- Li5BaCu3 (P6/mmm): DFT (r2SCAN) net spin moment 0.09 μ_B/atom
- RbPt2Se3 (R-3m): r2SCAN+rVV10 net spin moment 0.00 μ_B/atom
- ZrRhSb (P6_3mc): DFT (r2SCAN) net spin moment 0.00 μ_B/atom
- ordered W0.5Mo0.5O3 (R3): r2SCAN+rVV10 net spin moment 0.00 μ_B/atom
- VOBr (vanadium(III) oxybromide) (P4/mmm): r2SCAN+rVV10 net spin moment 0.00 μ_B/atom
- ilmenite-type TlSbO3 (R-3): r2SCAN+rVV10 net spin moment 0.00 μ_B/atom
- NaPb2IO6 (Fm-3m): hybrid DFT (HSE06) net spin moment 0.00 μ_B/atom
- IrPtP (F-43m): DFT (PBEsol) net spin moment 0.00 μ_B/atom
- VNICl3 (P-1): r2SCAN+D4 net spin moment 0.00 μ_B/atom
- SrTiCl6 (P-1): r2SCAN+rVV10 net spin moment 0.00 μ_B/atom
- Pt5PbGe (P4/nmm): DFT (r2SCAN) net spin moment 0.00 μ_B/atom
- RbLu2F7 (I-4m2): DFT (r2SCAN) net spin moment 0.00 μ_B/atom
- Ba2InAlO5 (P6_3/mmc): DFT (r2SCAN) net spin moment 0.00 μ_B/atom
- TaI2ClF6 (P2_12_12): rev-vdW-DF2 net spin moment 0.00 μ_B/atom
- Li4H3F (P3m1): DFT (r2SCAN) net spin moment 0.00 μ_B/atom
- Lu3AgSiSe7 (P6_3): r2SCAN+rVV10 net spin moment 0.00 μ_B/atom
- CdSn5Te6 (R3m): r2SCAN+rVV10 net spin moment 0.00 μ_B/atom
- Cs4PtAu3 (C2/m): DFT (PBEsol) net spin moment 0.00 μ_B/atom
- RhPtBe2 (P4/mmm): DFT (r2SCAN) net spin moment 0.00 μ_B/atom
- BAsH4 (Amm2): r2SCAN+rVV10 net spin moment 0.00 μ_B/atom
- Cs2LiSbS4 (C2): DFT (r2SCAN) net spin moment 0.00 μ_B/atom
- PbTaSeS (P3m1): DFT (r2SCAN) net spin moment 0.00 μ_B/atom
- Rb2PdH4 (I4/mmm): r2SCAN+rVV10 net spin moment 0.00 μ_B/atom
- CsBi5Te8 (C2/m): r2SCAN+rVV10 net spin moment 0.00 μ_B/atom
- Zr3Se4 (Cmmm): DFT (r2SCAN) net spin moment 0.00 μ_B/atom
- Ti4Ag9Ga3 (P4/mmm): r2SCAN+rVV10 (remark: the magnetic order is undecided) net spin moment 0.00 μ_B/atom
- BaW3P3 (P6_3/m): DFT (r2SCAN) net spin moment 0.00 μ_B/atom
- IrTeI (P-3m1): r2SCAN+rVV10 net spin moment 0.00 μ_B/atom
- Pb2ZnMoO6 (R3m): DFT (r2SCAN) net spin moment 0.00 μ_B/atom
- GaPO4 (gallium phosphate) (Imma): DFT (r2SCAN) net spin moment 0.00 μ_B/atom
- BeAlB (F-43m): DFT (PBEsol) net spin moment 0.00 μ_B/atom
- Rb2TeI2Cl4 (C2/m): DFT (r2SCAN) net spin moment 0.00 μ_B/atom